the reaction Ru(CH2CHCH2)2(cod)* → Ru(CH2CHCH2)(cod)* + CH2CHCH2* on Ru(0001) precovered with 7.5 CO per nm² (1.59 nm² cell, cod: 1,5-cyclooctadiene) was studied in harmonic transition-state theory on optB88-vdW//rev-vdW-DF2 (remark: the same calculation in rev-vdW-DF2 missed its lab check on clean surfaces' barriers; the barrier may be too high, as the path starts above the reactants' lowest state; the saddle has no imaginary mode on a rigid slab; a lower path may have been missed; any barrier to entering the layer is left out; the saddle is mainly another motion than the bond's breaking; may be too fast, as any rise to the separated fragments isn't counted), where its decadic logarithm of the reactive sticking coefficient at 300 °C in the absence of blocking by the layer equals 0.0.

Within harmonic transition-state theory on optB88-vdW//rev-vdW-DF2, the reaction Mo(CH2CHCH2)Cp(CO)2* → Mo(CH2CHCH2)(CO)2* + (Cp)* on Mo(321) precovered with 10.8 NH per nm² (lateral cell area: 1.67 nm²) (remark: the same calculation in rev-vdW-DF2 missed its lab check on clean surfaces' barriers; the path may rise further; only an estimate, as no saddle converged; may be too fast, as any rise to the separated fragments isn't counted) is found to have a decadic logarithm of the reactive sticking coefficient at 300 °C in the absence of blocking by the layer of -14.3.